{"compound": "Ba₂GaO₃", "space_group": "No. 2", "method": "r2SCAN", "formation energy [eV/atom]": -2.52}
{"compound": "Na₇BiSn₂O₁₀", "space_group": "No. 5", "method": "r2SCAN+rVV10", "shear modulus [GPa]": 55, "E-modulus [GPa]": 136}
{"compound": "NiTeO₄", "space_group": "No. 14", "method": "PBE0", "magnetization M [μ_B/atom]": 0.00}
{"compound": "LiInPo₂", "space_group": "No. 115", "method": "r2SCAN", "volume [Å3/atom]": 36.0}
{"compound": "Co₄NiIr₅", "space_group": "No. 13", "method": "r2SCAN", "shear modulus [GPa]": 150, "E-modulus [GPa]": 382}
{"compound": "TaPtCu", "space_group": "No. 62", "method": "a learned potential, on a structure that the potential relaxed and DFT didn't", "MLIP-relaxed volume (no DFT relaxation) [Å3/atom]": 14.75, "MLIP formation energy (MLIP-relaxed structure, no DFT relaxation) [eV/atom]": -0.398, "machine-learned force field energy above the hull of competing phases (MLFF-optimised geometry, not optimised by DFT) [meV per atom]": 46}
{"compound": "cotunnite HfO2", "space_group": "Pnma", "system": "(102) surface", "method": "r2SCAN", "surface energy [J m-2]": 1.49}
{"compound": "Nb₂V₄InSn(001)", "space_group": "No. 59", "method": "r2SCAN", "electron work function [eV]": 4.52}
{"compound": "FeAl₃C₃", "space_group": "No. 160", "method": "r2SCAN", "B0 [GPa]": 161}
{"compound": "MnCo₃Ga₈(210)", "space_group": "No. 123", "method": "r2SCAN", "surface energy [J m-2]": 1.43}
{"compound": "Co₅AlSi₂", "space_group": "No. 71", "system": "double counting: fixed, bands: pbesol, kelvin: 600", "method": "PBEsol+DMFT at 600 K with a fixed double counting", "minimum of the magnetic-ion character at the VBM and at the CBM (DMFT, 0 if gapless or if the gap is set by a wide band) [%]": 0.00}
{"compound": "Y₃MoN₅", "space_group": "No. 62", "method": "r2SCAN", "volume [Å3/atom]": 15.6}
{"compound": "Ag₅S₃", "space_group": "No. 1", "method": "r2SCAN+rVV10", "magnetization M [μ_B/atom]": 0.00}
{"compound": "Cu₃VS₃", "space_group": "No. 148", "method": "r2SCAN+rVV10", "density ρ [g cm⁻³]": 5.23, "ΔE vs. competing phases [meV per atom]": 134, "cohesive energy [eV/atom]": 4.32, "total density of states (TDOS) at EF [per eV per atom]": 0.47}
{"compound": "MgInSi", "space_group": "No. 164", "method": "r2SCAN", "formation energy [eV/atom]": 0.00}
{"compound": "Nb₂MoO₆", "space_group": "No. 33", "method": "HSE06", "magnetization M [μ_B/atom]": 0.00}
{"compound": "CuIn₂Si₂N₅", "space_group": "No. 62", "method": "r2SCAN", "volume [Å3/atom]": 12.5}
{"compound": "Sr₂LaScO₅", "space_group": "No. 113", "method": "r2SCAN", "density ρ [g cm⁻³]": 5.27, "ΔE vs. competing phases [meV per atom]": 48, "cohesive energy [eV/atom]": 6.26}
{"compound": "CdPo", "space_group": "No. 58", "method": "PBEsol", "shear modulus [GPa]": 10, "E-modulus [GPa]": 26}
{"compound": "Na₂Bi₃Sc₂TiOs₃O₁₈", "space_group": "No. 143", "method": "HSE06", "largest atomic magnetic moment [μB]": 1.39, "magnetic polarization J [T]": 0.00, "energetic preference for ferromagnetism over the lowest-lying alternative ordering [meV per magnetic atom]": -45.7}
{"compound": "IrMoO₆(011)", "space_group": "No. 14", "method": "r2SCAN", "surface energy [J m-2]": 0.61}
{"compound": "Ti6Mn6Co3Ga2Si", "space_group": "P-3m1", "method": "r2SCAN", "formation energy [eV/atom]": -0.29}
{"compound": "Co₄Rh₇Zn₂Ga₆Ge", "space_group": "No. 123", "method": "r2SCAN", "remark": "the magnetic order is undecided", "magnetization M [μ_B/atom]": 0.35}
{"compound": "CoSi(012)", "space_group": "No. 14", "system": "ISPIN = 1", "method": "r2SCAN", "surface energy [J m-2]": 2.14}